Computed values

compound  case  theory  remark  mixing energy relative to isostructural Ga2SeS and Al2SeS sheets [meV/atom]
Al4Ga2S3Se3  atomically thin sheet  RPBE  doubtful: it includes the strain energy of another functional's geometry  -1.019